DFT results

- NiCo2S4 (space group Fd-3m): DFT-r2SCAN vibrational contribution to the free energy at 50 K 49 meV atom⁻¹, vibrational contribution to the free energy at 100 K 48 meV atom⁻¹, vibrational contribution to the free energy at 200 K 38 meV atom⁻¹, vibrational contribution to the free energy at 298 K 19 meV atom⁻¹, vibrational contribution to the free energy at 600 K -79 meV atom⁻¹, vibrational contribution to the free energy at 1000 K -266 meV atom⁻¹
- ordered AlSb0.5As0.5 (space group I-42d, tetragonal): r2SCAN+rVV10 vibrational contribution to the free energy at 50 K 40 meV atom⁻¹, vibrational contribution to the free energy at 100 K 37 meV atom⁻¹, vibrational contribution to the free energy at 200 K 21 meV atom⁻¹, vibrational contribution to the free energy at 298 K -5 meV atom⁻¹, vibrational contribution to the free energy at 600 K -126 meV atom⁻¹, vibrational contribution to the free energy at 1000 K -344 meV atom⁻¹
- YAuAl (space group Pnma): DFT-r2SCAN vibrational contribution to the free energy at 50 K 28 meV atom⁻¹, vibrational contribution to the free energy at 100 K 23 meV atom⁻¹, vibrational contribution to the free energy at 200 K 1 meV atom⁻¹, vibrational contribution to the free energy at 298 K -32 meV atom⁻¹, vibrational contribution to the free energy at 600 K -176 meV atom⁻¹, vibrational contribution to the free energy at 1000 K -426 meV atom⁻¹
- Ni3VO4(AsO4) (space group C2/m, monoclinic): r2SCAN+U vibrational contribution to the free energy at 50 K 74 meV atom⁻¹, vibrational contribution to the free energy at 100 K 73 meV atom⁻¹, vibrational contribution to the free energy at 200 K 66 meV atom⁻¹, vibrational contribution to the free energy at 298 K 52 meV atom⁻¹, vibrational contribution to the free energy at 600 K -26 meV atom⁻¹, vibrational contribution to the free energy at 1000 K -183 meV atom⁻¹